crystal  space group  system  method  remark  result
monoclinic AsHgP  C2  -  r²SCAN  doubtful: it relaxed to a cell whose proportions differ from the given one's by over 8%  volume 24 Å³ per atom
α-BMo  -  at 10 GPa  GGA-PBEsol  -  density of states within about 0.2 eV of the Fermi level 0.315 states/eV per atom